Simulation summary

crystal	symmetry	system	method	result	expt.
Ti8Si	C2/m	-	DFT (PBEsol)	theoretical density 4.83 g/cm³; formation energy ΔE<sub>cp</sub> relative to the most competing phases 93 meV per atom; density of states at the Fermi level 0.73 per eV per atom	-
monoclinic Cs<sub>12</sub>SrHg<sub>11</sub>Sb<sub>12</sub>Se<sub>36</sub>	Cm, no. 8	-	HSE06 hybrid DFT	formation energy -0.65 eV per atom	-
monoclinic CaGe(PO<sub>4</sub>)<sub>2</sub>	C2/c, no. 15	-	HSE06 hybrid DFT	computed band-gap energy 6.41 eV	-
rhombohedral Ta<sub>2</sub>Mn<sub>3</sub>Ir	R-3m, no. 166	-	r2SCAN meta-GGA	theoretical density 13.48 g/cm³; formation energy ΔE<sub>cp</sub> relative to the most competing phases 31 meV per atom; E<sub>coh</sub> 5.72 eV per atom; density of states at the Fermi level 0.83 per eV per atom	-
NdMn2Si2	I4/mmm	-	r2SCAN meta-GGA	modulus of elasticity in shear 69 GPa; E-modulus 165 GPa	-
Mn	I-43m	(110) surface	r2SCAN meta-GGA	ΔE_O* (r2SCAN) -1.91 eV; ΔE_C* (r2SCAN) 1.26 eV; carbon adsorption energy minus oxygen adsorption energy with the r2SCAN meta-GGA functional 3.18 eV	-
Ba2MnRuO6	C2/m	(11-1) surface	r2SCAN meta-GGA	specific surface energy 0.91 J m-2	-
monoclinic NiPt<sub>3</sub>Si<sub>4</sub>	P2<sub>1</sub>/m, no. 11	-	r2SCAN meta-GGA	formation energy -0.63 eV per atom	-
rhombohedral K<sub>3</sub>Tl<sub>3</sub>SnO<sub>8</sub>	R-3m, no. 166	-	HSEsol	atomic volume 15.8 Å3/atom	-
triclinic Y<sub>7</sub>NbSi<sub>8</sub>O<sub>28</sub>	P1, no. 1	-	r2SCAN meta-GGA	atomic volume 12.8 Å3/atom	-
hexagonal V<sub>64</sub>ZnAl<sub>31</sub>C<sub>32</sub>	P-6m2, no. 187	-	r2SCAN meta-GGA	magnetization M 0.00 μB/atom	-
SrNiO3	P6322	-	r2SCAN+U	bulk modulus K 110 GPa	-
triclinic Y<sub>15</sub>CoSe<sub>16</sub>S<sub>16</sub>	P1, no. 1	-	r2SCAN meta-GGA	magnetization M 0.00 μB/atom	-
HgGaSbTe	R3m	(01-15) surface	r2SCAN+rVV10	specific surface energy 0.50 J m-2	-
rhombohedral HfSn<sub>2</sub>Se<sub>4</sub>	R-3m, no. 166	-	r2SCAN+rVV10	formation energy -0.87 eV per atom	-
triclinic Na<sub>3</sub>CaTbMo<sub>4</sub>O<sub>16</sub>	P-1, no. 2	-	r2SCAN meta-GGA	formation energy -2.55 eV per atom	-
hexagonal TbDy	P-6m2, no. 187	-	r2SCAN meta-GGA	modulus of elasticity in shear 27 GPa; E-modulus 67 GPa	-
double perovskite UMgBa2O6	-	-	r2SCAN meta-GGA	ε<sub>∞</sub> (polaron model input) 4.07; static dielectric constant used in the polaron calculation 18.3; mean LO-phonon energy E<sub>LO</sub> 52 meV	-
orthorhombic lithium orthothiosilicate (Li<sub>4</sub>SiS<sub>4</sub>)	Cmcm, no. 63	-	HSE06 hybrid DFT	computed minimum vertical gap between the valence and conduction bands 4.13 eV	-
SrCaSi	Pnma	-	r2SCAN+rVV10	bulk modulus K 38 GPa	-
MgAlBO4	Pnma	-	r2SCAN+rVV10	theoretical density 3.49 g/cm³; formation energy ΔE<sub>cp</sub> relative to the most competing phases -12 meV per atom; E<sub>coh</sub> 6.38 eV per atom	density 3.48 g/cm³ (sinhalite, single crystal, natural gem, some iron)
Tm2Cu2Pb	P4/mbm	-	r2SCAN meta-GGA	theoretical density 10.88 g/cm³; formation energy ΔE<sub>cp</sub> relative to the most competing phases 26 meV per atom; density of states at the Fermi level 0.43 per eV per atom	-
Hg8Cd7TiO16	C2/m	-	HSE06 hybrid DFT	formation energy -0.85 eV per atom	-
monoclinic YTa<sub>3</sub>N<sub>6</sub>	P2<sub>1</sub>/m, no. 11	-	r2SCAN meta-GGA	theoretical density 10.47 g/cm³; formation energy ΔE<sub>cp</sub> relative to the most competing phases 58 meV per atom; E<sub>coh</sub> 7.05 eV per atom	-